[r²SCAN] an O vacancy near the interface of amorphous Al2O3 on amorphous In3GaZn2O8, 3.2 Å into the amorphous Al2O3 from interface 1, at a site bonded to 3 Al, Fermi level at the VBM of amorphous In3GaZn2O8, against O2 molecules (remark: one site in one model; not converged with the cell's size; a lower structure may be missing; not checked against measurements): defect formation energy E_f for q = +2 = 0.46 eV
[r²SCAN+rVV10//rev-vdW-DF2] MoF2 adsorbed on Mo(110) with an C precoverage of 10.7 nm⁻², 1.12 nm² surface supercell (remark: the same calculation in rev-vdW-DF2 missed its lab check on clean surfaces; the surface itself rearranges; the layer rearranges into a higher form than its reference, and a lower one may exist; the layer has a lower arrangement that the search missed; may include a further rebuilding of the surface): formation energy, ΔE_form, using solid Mo, HF gas and H2 gas as references = -4.35 eV, ΔΔE_ads vs. clean surface (positive = weaker binding) = -2.22 eV
[rev-vdW-DF2] cyclo-CH2CH2CH2CH2CH2CH adsorbed on Ru(10-11) (remark: this method missed its lab check): formation energy relative to CH4(g) and H2(g) = 3.42 eV
[rev-vdW-DF2] BF adsorbed on Ir(111) (remark: this method missed its lab check): formation energy relative to BH3(g), HF(g) and H2(g) = -3.37 eV
[HISS] molecular O2 at an interstitial site in a-InGaZnO4 with a reduced density of 5.53 g/cm³, void-adjacent site where it sits as triplet O2 in charge state 0, neither O bonded to a metal, E_F at the CBM, relative to O2 gas (remark: a learned potential made the glass; not checked against measurements, and a related check on crystals missed; without dispersion; one site in one model; includes a lasting rearrangement of the glass): E^f (q = -1) = -0.36 eV
[RPBE//rev-vdW-DF2] NH2* on Rh(211) (remark: the same calculation in rev-vdW-DF2 missed its lab check): formation energy relative to NH3(g) and H2(g) = -0.52 eV
[r²SCAN] interstitial N2 molecule in a-InGaO with In:Ga = 3:1, at a site beside a void where it rests at charge 0 as an N2 molecule, with N bonded to In at 2.60 Å, and N bonded to In at 2.49 Å, Fermi level at the conduction band minimum, against N2 gas (remark: a learned potential made the glass; not checked against measurements; without dispersion; one site in one model): E^f (q = 0) = 1.72 eV
[RPBE//rev-vdW-DF2] CCC adsorbed on Si-terminated tetragonal WSi2(112) (remark: the same calculation in rev-vdW-DF2 missed its lab check; the surface itself rearranges): formation energy relative to CH4(g) and H2(g) = 6.13 eV
[r²SCAN+rVV10//rev-vdW-DF2] CH3NCH adsorbed on the Co/Si termination of CoSi2(110) (remark: the same calculation in rev-vdW-DF2 missed its lab check): formation energy relative to CH4(g), NH3(g) and H2(g) = 1.84 eV